Simulation summary

a Si dangling bond (backed by three C) near the interface of SiO2 on the polar faces of 4H-SiC, 0.8 Å into the 4H-SiC from interface 1, the Si face, (0001), of 4H-SiC against SiO2, total charge 0, reaction: among the atoms of Si-H + H2S, a step that breaks Si-H and S-H and forms Si-H, Si-S and O-H; RPBE (remark: one path at one site in one model; not checked against measurements); reaction energy (final less initial state): 0.77 eV
germanium dangling bond back-bonded to three germanium atoms near the interface of GeO2 with Ge(001), 1.5 Å into the Ge from interface 2, total charge 0, reaction: Ge-H + H′2 → Ge-H′ + HH′; HISS (remark: one path at one site in one model; not checked against measurements); reaction energy (final less initial state): 0.01 eV